Calculated properties

DFT-r2SCAN run on L12 PdCu3 in Pm-3m, (221) surface finished: surface energy per unit area = 1.71 J/m²
DFT-r2SCAN run on RuB4 in Pmmn, (100) surface finished: surface energy per unit area = 2.14 J/m²
DFT-r2SCAN run on niobium boride Nb2B3 in Cmcm, no. 63 finished: ΔE_f = -0.82 eV atom⁻¹
Eliashberg theory (on r²SCAN's linear response, with PBEsol's spin-orbit correction) run on YTa2Ru3 intermetallic in P-3m1, no. 164, spin-orbit: if heavy finished: T_c from the isotropic Eliashberg equations using r2SCAN with any SOC correction applied = 3.8 K, superconducting transition temperature from anisotropic Eliashberg theory in r2SCAN, including any correction for spin-orbit coupling = 4.9 K, electron-phonon coupling parameter λ_el-ph = 0.71, electron-phonon-coupling-weighted log-average phonon energy = 12.4 meV, Sommerfeld coefficient γ (r2SCAN, SOC-corrected where applicable) = 12.50 mJ/(mol K²), intrinsic London penetration depth from r²SCAN, with any correction for spin-orbit coupling = 70 nm
DFT-PBEsol run on NaB6 in Pm-3m, (111) surface finished: surface energy per unit area = 1.63 J/m²
HSEsol run on AgIn3Sb2Te2 in P-4m2, no. 115 finished: ε_s = 13.6
DFT-HSE06 run on lutetium manganese oxide LuMn2O5 in Pbam, no. 55 finished: computed energy gap = 2.83 eV
r²SCAN+rVV10 run on Sb2TeSe2 in R3m, no. 160 finished: ΔE_f = -0.23 eV atom⁻¹
DFT-r2SCAN run on Li8GeO6 in P6_3cm, no. 185 finished: ΔE_f = -2.08 eV atom⁻¹
DFT-r2SCAN run on barium platinum oxide Ba3PtO4 in I4/mmm, no. 139 finished: net spin moment = 0.00 Bohr magnetons per atom
DFT-r2SCAN run on Ag2HgSiSe2S2 in C2, no. 5 finished: computed energy gap = 0.64 eV
DFT-HSE06 run on yttrium palladium fluoride YPdF6 in P-1, no. 2 finished: computed smallest direct gap = 2.85 eV